First-principles data

Calculations on triclinic C14H10CdN6S2 in P-1, No. 2 with r2SCAN+rVV10 yield a theoretical E_gap of 2.12 eV.
Calculations on monoclinic Sn3In6Ag in P21/m, No. 11 with r2SCAN yield a theoretical E_gap of 0.00 eV.
Calculations on tetragonal IrPdBa2O6 in I4/m, No. 87 with r2SCAN yield a theoretical E_gap of 0.22 eV.
With r2SCAN, we obtain for monoclinic Ba4B8TeO19 in Cc, No. 9 a theoretical E_gap of 4.46 eV.